First-principles data

According to r2SCAN meta-GGA, Cu₂YGe₂ (I4/mmm, #139) has a volume per atom of 16.7 Å³/atom.